Simulation summary

Within LAK, a sheet of CrSCl (two layers, turned 180°, Cl over Cl) (remark: doubtful) is found to have an E_vac − E_VBM of 7.20 eV.

Within BEEF-vdW, Hf2Sc4CuAu [No. 47] (superlattice with a 1 + 1 repeat) is found to have a cell volume per atom of 21.0 Å^3/atom.

Within r2SCAN meta-GGA, BaCa2Zn2CdIn [R3m] (1 + 1 superlattice) is found to have a DOS within ~0.4 eV of E_F of 0.609 states/eV per atom.

SrNiCuSi [No. 186] was studied in DFT (PBEsol), where its formation energy per atom equals -0.42 eV per atom.

FeCoPt2Ni2 [No. 187] (superlattice with a 1 + 1 repeat) was studied in MACE-MPA-0 (machine-learned potential), where its elastic stiffness c44 equals 54.09 GPa, its Poisson's ratio from the Hill-averaged bulk and shear moduli equals 0.327, its isotropic aggregate V_P equals 4.854 km/s, its polycrystalline transverse sound velocity equals 2.462 km/s and its elastic-constant Debye temperature T_D equals 349.8 K.

YS2 [No. 71] was studied in WC, where its median ħω of optical transitions equals 5.220 eV.

ordered GeIn0.5Ga0.5BiSe [No. 156] (superlattice with a 1 + 1 repeat) was studied in HSE06+D3, where its cell volume per atom equals 29.8 Å^3/atom.

marcasite-type RuN2 was studied in PBEsol+SOC, where its DOS within ~0.4 eV of E_F equals 0.527 states/eV per atom.

Within PET-OMat-S (machine-learned potential), GdYRu2Pd2 [Pmma] (2 + 2 superlattice) is found to have a bulk modulus K of 135 GPa.

Rb2MnCl4 [I4/mmm] was studied in DFT-LDA (remark: not the ground state), where its magnetic moment per atom equals 0.71 Bohr magnetons per atom.

ordered PbSi2.5Ge2.5 [No. 2] (superlattice with a 2 + 2 repeat) was studied in r2SCAN meta-GGA, where its average distance between Si and its 4 nearest neighbours equals 2.449 Å.

Within r2SCAN meta-GGA, LaZrCo2SiGe [No. 10] (superlattice with a 1 + 1 repeat) is found to have a DOS within ~0.4 eV of E_F of 0.647 states/eV per atom.